Calculated properties

We ran HSE12s on Co$_2$ZrSr (P4/mmm) (on the lattice of CaZrCo2) and found that its net magnetization is 0.57 μB per atom.

We ran r2SCAN on NaK$_2$H$_2$F (Cm) (+1.2% biaxial strain in the (001) plane) and found that its longest K bond length in the first coordination shell is 2.848 Å and its strain perpendicular to the (001) plane is -0.554 %.